Simulation summary

crystal, theory, remark, Schottky barrier Φn [eV], Schottky barrier Φp [eV]
I4/mmm WSi2(101) on F-43m InAs(110), r²SCAN+rVV10 with HSE06 band edges, this method failed a lab check: a barrier's change between two metals on one substrate, -0.72, 1.01